We ran r²SCAN on BeZn4S5 [#119] (ε_biax = +2.4% in the (001) plane, all other strains zero) and found that its wavenumber of the lowest-lying optical phonon at the Brillouin zone centre (negative if imaginary) is 73.05 cm⁻¹, its average ε∞ is 5.321, its mean long-wavelength refractive index is 2.307 and its birefringence (ne − no) is -0.005.
We ran MACE-MPA-0 (machine-learned potential) on Bi3AlO [#221] and found that its wavenumber of the lowest-lying optical phonon at the Brillouin zone centre (negative if imaginary) is -67.90 cm⁻¹.
When WMoIrCo [#47] (ε_biax = +2.4% in the (001) plane, all other strains zero) is calculated with PET-OMat-S (machine-learned potential), the wavenumber of the lowest-lying optical phonon at the Brillouin zone centre (negative if imaginary) is 102.7 cm⁻¹.
When InCrO2 [R-3m] is calculated with GGA-PBEsol, the wavenumber of the lowest-lying optical phonon at the Brillouin zone centre (negative if imaginary) is 58.86 cm⁻¹.
We ran GGA-PBEsol on MgTaAu2 [#139] and found that its wavenumber of the lowest-lying optical phonon at the Brillouin zone centre (negative if imaginary) is 81.91 cm⁻¹, its λe-ph is 0.690 and its electron mean free path λ (300 K) is 3.371 nm.
When Cd4SSe2Te [R3m] (-2% biaxial strain in the (10-10) plane) is calculated with r²SCAN, the wavenumber of the lowest-lying optical phonon at the Brillouin zone centre (negative if imaginary) is 21.71 cm⁻¹.
When RaPbSe2 [R-3m] is calculated with PET-MAD-S 1.6 (machine-learned potential), the wavenumber of the lowest-lying optical phonon at the Brillouin zone centre (negative if imaginary) is 45.63 cm⁻¹.
When ordered Si0.5Ge0.5 [#156] (P = 4.5 GPa) is calculated with PET-OMAD-S (machine-learned potential), the wavenumber of the lowest-lying optical phonon at the Brillouin zone centre (negative if imaginary) is 51.56 cm⁻¹.